Simulation summary

Mn segregated at the Σ7 (321)[-111] symmetric tilt grain boundary in fcc Ir, solute coverage of one atom per 0.83 nm² / PBEsol (remark: only its sign in r2SCAN was checked against measurements) / Rice-Wang change in cleavage work per impurity atom (negative when embrittling), impurity at its minimum-energy site on either cleaved surface -0.59 eV
P at the Rh(111)/β-Si3N4(0001) coincidence interface, interfacial solute density of one atom per 1.56 nm², 25:3 surface cells in coincidence at 30°, Si3N4 side strained by 2% and 2% / r²SCAN (remark: this method missed its lab check; an idealized interface, with no sites tried inside the Si3N4; the host has moments that may be an artifact; may not be fully relaxed) / Rice-Wang strengthening energy per solute atom (positive = strengthening, negative = embrittling), solute remaining on the Rh surface 0.00 eV / ΔW_sep per unit area, solute staying with the Rh slab on separation 0.00 J/m2